First-principles data

Formula & Space group & System & Functional & Result \\
\hline
Nb3Sn & Pm-3m & -0.5% biaxial strain in the (111) plane & SevenNet-l3i5 (machine-learned potential) & strain energy per atom 0.271 meV/atom; mean biaxial stress (tension positive) -0.458 GPa \\
B$_2$S$_2$Te & I4$_1$md & -2.4% [110] uniaxial strain & PET-MAD-S 1.6 (machine-learned potential) & strain energy per atom 4.159 meV/atom; σ (uniaxial, tension positive) -3.405 GPa \\
Pb$_4$SnSeTe$_4$ & Imm2 & +2.4% [001] uniaxial strain & GFN1-xTB (tight binding) & strain energy per atom 2.752 meV/atom; σ (uniaxial, tension positive) 1.319 GPa \\
TiTa$_3$Co$_8$ & P3m1 & -1.5% [0001] uniaxial strain & MACE-MPA-0 (machine-learned potential) & strain energy per atom 1.810 meV/atom; σ (uniaxial, tension positive) -3.051 GPa \\
α-alane & - & (10$\bar{1}$0) plane strained biaxially by -2.25% & revPBE & strain energy per atom 4.500 meV/atom; mean biaxial stress (tension positive) -2.394 GPa \\
CsLaNF & R3m & +1.5% [11$\bar{2}$0] uniaxial strain & PBE & strain energy per atom 1.114 meV/atom; σ (uniaxial, tension positive) 1.106 GPa \\
Ge$_8$SSe$_7$ & Pm & (001) plane strained biaxially by +1.2% & LDA & strain energy per atom 1.799 meV/atom; mean biaxial stress (tension positive) 1.311 GPa \\
Ni$_2$SeS & P$\bar{6}$m2 & +1.8% shear deformation between [1$\bar{1}$00] and [0001] & PET-MAD-S 1.6 (machine-learned potential) & strain energy per atom -0.016 meV/atom; shear stress 0.035 GPa \\